{"compound": "C on O's site with added H near the interface of amorphous SiO2 on amorphous InGaZnO4", "system": "1.2 Å into the amorphous SiO2 from interface 1", "method": "TASK", "remark": "one site in one model; a metastable level in HSE06; the passivant doesn't stay bonded at the defect; the defect moves or rebonds away from this site; a nearby site is lower; a lower state of another sort isn't counted; includes a wider rearrangement of the stack; an unsure charge correction; the same calculation in HSE06 missed its lab check", "(+4/+3) charge transition level above the VBM of amorphous InGaZnO4 [eV]": 1.52}